Simulation summary

Pm-3n W(100) on R3m NiS(11-20) | r²SCAN+rVV10 | interfacial work of separation 3.53 J m⁻² | shortest interfacial contact distance 2.34 Å | contact potential difference Φ(W) − Φ(NiS) -1.07 eV
tetragonal Pd<sub>4</sub>Se(100) on a tetragonal AlGaAs<sub>2</sub>(100) [zincblende (110)] substrate | r²SCAN+rVV10 (remark: this method failed a lab check: work of separation) | interfacial work of separation 2.25 J m⁻²
tetragonal TaAs(001) on a chalcopyrite AgAlTe<sub>2</sub>(110) substrate | r²SCAN+rVV10 (remark: this method failed a lab check: work of separation) | interfacial work of separation 0.28 J m⁻²
P-43m Cu3NbSe4(110) on C2/c ZrMo2O8(001) | r²SCAN+rVV10 | interfacial work of separation 0.35 J m⁻²
monoclinic Ni<sub>3</sub>Sn<sub>4</sub>(100) on a D03 LaMg<sub>3</sub>(100) substrate | r²SCAN+rVV10 (remark: the work of separation and contact potential missed their lab checks) | interfacial work of separation 2.38 J m⁻² | contact potential difference Φ(Ni<sub>3</sub>Sn<sub>4</sub>) − Φ(LaMg<sub>3</sub>) 1.23 eV
cubic Cu<sub>3</sub>TaS<sub>4</sub>(110) on a cubic Ge(110) substrate | r²SCAN+rVV10 | interfacial work of separation 0.72 J m⁻² | interface dipole Δ 1.28 eV
hexagonal ZrB<sub>2</sub>(10-11) on a tetragonal NbAs(001) substrate | r²SCAN+rVV10 (remark: the work of separation and contact potential missed their lab checks) | interfacial work of separation 2.11 J m⁻² | contact potential difference Φ(ZrB<sub>2</sub>) − Φ(NbAs) -0.23 eV
tetragonal TaAs(001) on a cubic MgPd(110) substrate | r²SCAN+rVV10 (remark: the work of separation and contact potential missed their lab checks) | interfacial work of separation 1.41 J m⁻² | contact potential difference Φ(TaAs) − Φ(MgPd) 0.12 eV
TaN(10-10) [P-62m] on a tetragonal Cu<sub>2</sub>CdGeSe<sub>4</sub>(103) substrate | r²SCAN+rVV10 (remark: this method failed a lab check: work of separation) | interfacial work of separation 2.12 J m⁻²
P63/mmc Mg3BN3(10-12) on Pnma GeS(100) | r²SCAN+rVV10 | interfacial work of separation 1.14 J m⁻² | interface dipole Δ -1.66 eV
cubic CdTe(111)B on a trigonal GaPO<sub>4</sub>(0001) substrate | r²SCAN+rVV10 | interfacial work of separation 1.10 J m⁻² | interface dipole Δ 0.72 eV
cubic Si(111) on a rhombohedral CrGeTe<sub>3</sub>(0001) substrate | r²SCAN+rVV10 | interfacial work of separation 0.80 J m⁻² | interface dipole Δ -0.51 eV
P-43m Cu3VS4(100) on I41/amd TiO2(112) | r²SCAN+rVV10 | interfacial work of separation 0.40 J m⁻²
trigonal GeO<sub>2</sub>(10-11) on an orthorhombic SrV<sub>2</sub>O<sub>6</sub>(001) substrate | r²SCAN+rVV10 | interfacial work of separation 0.87 J m⁻² | interface dipole Δ 0.42 eV
tetragonal NbAs(001) on a cubic Fe(110) substrate | r²SCAN+rVV10 (remark: the work of separation and contact potential missed their lab checks) | interfacial work of separation 3.15 J m⁻² | contact potential difference Φ(NbAs) − Φ(Fe) -0.57 eV
orthorhombic CoAsS(010) on a tetragonal AlGaAs<sub>2</sub>(001) [zincblende (100)] substrate | r²SCAN+rVV10 | interfacial work of separation 1.42 J m⁻²